Calculated properties

Ti3V3Sn2 (Pmm2), 119Sn Mössbauer spectrum by r2SCAN → average isomer shift relative to CaSnO₃ or SnO₂ 1.47 mm/s
Ca2PdSn8 (P4/mmm), 119Sn Mössbauer spectrum by r2SCAN → average isomer shift relative to CaSnO₃ or SnO₂ 2.55 mm/s
SnNi₂Mg₆ (Immm), Sn-119 Mossbauer data by r2SCAN → average isomer shift relative to CaSnO₃ or SnO₂ 1.96 mm/s
Sn₆Nb₆Sr (P6/mmm), Sn-119 Mossbauer data by r2SCAN → average isomer shift relative to CaSnO₃ or SnO₂ 1.83 mm/s
Sn₂MnSbSe₅ (Cmc2₁), Sn-119 Mossbauer data by r²SCAN+rVV10 → average isomer shift relative to CaSnO₃ or SnO₂ 3.49 mm/s
Sn₃Pt₄PdSr₂ (P4̄m2), Sn-119 Mossbauer data by r2SCAN → average isomer shift relative to CaSnO₃ or SnO₂ 1.70 mm/s
Sn₇Fe₃ (Im3̄m), Sn-119 Mossbauer data by r2SCAN → average isomer shift relative to CaSnO₃ or SnO₂ 2.28 mm/s
SrRuIrSn2 (P4/nmm), 119Sn Mössbauer spectrum by r2SCAN → average isomer shift relative to CaSnO₃ or SnO₂ 1.63 mm/s
Sn₂CoMg₂ (P2₁/m), Sn-119 Mossbauer data by r2SCAN → average isomer shift relative to CaSnO₃ or SnO₂ 1.94 mm/s
NiSn2 (Cmce), 119Sn Mössbauer spectrum by r2SCAN → average isomer shift relative to CaSnO₃ or SnO₂ 2.10 mm/s
Sn₂CaO₄ (Imma), Sn-119 Mossbauer data by r2SCAN → average isomer shift relative to CaSnO₃ or SnO₂ 1.76 mm/s
Cs4Sn3Br10 (I4/mmm), 119Sn Mössbauer spectrum by r²SCAN+rVV10 → average isomer shift relative to CaSnO₃ or SnO₂ 4.03 mm/s